{"compound": "Ba₄AgAuO₆", "space_group": "Cmcm", "method": "r2SCAN meta-GGA", "shortest Au–O distance [angstrom]": 2.00, "shortest Ag–O distance [angstrom]": 2.12, "shortest Ba–O distance [angstrom]": 2.58}
{"compound": "Sr2ZnHfS5", "space_group": "Cmc21", "method": "r2SCAN meta-GGA", "elastic constant C11 [GPa]": 130, "elastic constant C12 [GPa]": 28.8, "elastic constant C13 [GPa]": 29.0, "elastic constant C22 [GPa]": 80.0, "elastic constant C23 [GPa]": 41.0, "elastic constant C33 [GPa]": 70.3}
{"compound": "FePS", "space_group": "P2₁/c", "method": "r2SCAN + SOC", "remark": "The undoped crystal's own electrons and holes change the coefficient by 10 μV/K or more up to 10¹⁹ per cm³ at 600 K and up to 10²⁰ at 900 K, and the second set's often at heavier doping and lower temperature too. Those values, of which some even have their sign reversed, hang on the gap, and on giving electrons and holes the same relaxation time. r2SCAN usually makes a gap too narrow", "intrinsic S at T = 600 K (DOS scattering model) [μV K⁻¹]": -427, "intrinsic S at T = 900 K (DOS scattering model) [μV K⁻¹]": -306}
{"compound": "KGe₃As₃", "space_group": "Pnma", "system": "at a temperature of 600 K", "method": "r2SCAN+rVV10", "κ_ph ∥ a [W/mK]": 0.66, "κ_ph ∥ b [W/mK]": 2.6, "lattice thermal conductivity along [001] [W/mK]": 0.27}
{"compound": "BaMg₃(P₂O₇)₂", "space_group": "P2₁/c", "system": "at a temperature of 300 K", "method": "r2SCAN meta-GGA", "intragranular κ_lat along the a axis (grain size 100 nm) [W/mK]": 2.3, "κ_L along b in a single 100 nm grain [W/mK]": 1.8, "single-grain lattice thermal conductivity κ_l (c axis, 100 nm grain) [W/mK]": 2.4}
{"compound": "vlodavetsite (Ca₂Al(SO₄)₂ClF₂·4H₂O)", "system": "conduction electrons", "method": "r2SCAN + SOC", "highest power factor normalised by the relaxation time at room temperature [×10¹⁰ W/(m K² s)]": 3.0, "highest power factor normalised by the relaxation time at 600 K [×10¹⁰ W/(m K² s)]": 8.3, "highest power factor normalised by the relaxation time at 900 K [×10¹⁰ W/(m K² s)]": 15}
{"compound": "AgRuF₆", "space_group": "R-3", "method": "r2SCAN meta-GGA", "mean force-constant self-term for Ag [N/m]": 65, "mean force-constant self-term for Ru [N/m]": 812, "mean force-constant self-term for F [N/m]": 148}
{"compound": "Ca₅Te₃O₁₄", "space_group": "Cmce", "method": "r2SCAN meta-GGA", "highest longitudinal-optic (LO) polar mode frequency [cm-1]": 806}
{"compound": "Sr3TiTaO7", "space_group": "Imm2", "method": "r2SCAN+U", "formation energy [eV per atom]": -3.32}
{"compound": "Cd2ZnSe3", "space_group": "Imm2", "method": "r2SCAN+rVV10 and r2SCAN", "frequency of the most intense Raman mode [cm-1]": 54, "percentage of the total Raman spectral area in the strongest line": 37, "scattering efficiency per unit path length and solid angle of the strongest Raman peak [×10⁻⁹ per cm per sr]": 190, "total Raman scattering efficiency [×10⁻⁹ per cm per sr]": 500, "average electronic dielectric constant": 6.52}
{"compound": "Y₂TeO₆", "space_group": "P2₁/c", "system": "at a temperature of 600 K", "method": "r2SCAN meta-GGA", "κ_L [W/mK]": 2.3, "κ_L (isotopically pure) [W/mK]": 2.3, "lattice thermal conductivity at a grain size of 100 nm [W/mK]": 1.9, "lattice contribution to the thermal diffusivity [mm²/s]": 0.85, "isochoric heat capacity per unit volume [MJ/(m³ K)]": 2.74, "anharmonic phonon line width in % of frequency (heat-capacity-weighted average)": 4.6}
{"compound": "Ca₄AsPO", "space_group": "I4mm", "method": "r2SCAN meta-GGA", "static dielectric constant": 23.3}